First-principles data

[PBEsol+DMFT] Fe11Si5 (space group Pm-3m): maximum long-time d-shell magnetic moment in the paramagnetic phase = 2.353 μB, largest instantaneous d-shell moment m_inst = 2.613 μB